Simulation summary

Q: What does r²SCAN+rVV10 give for the reaction H2O(g) → OH* + H* (dissociative adsorption) at the two atoms of one dimer (bare As and bare As) on clean GaAs(001)-β2(2×4) (the dimer is a top one, 2.55 nm² cell)?
A: The TS distance between the O and As atoms that become bonded is 2.04 Å, the TS distance between the H and As atoms that become bonded is 1.61 Å, the transition-state interatomic distance of the O–H bond broken in the reaction is 1.56 Å and the lower bound on the imaginary frequency of the transition state is 937 cm-1.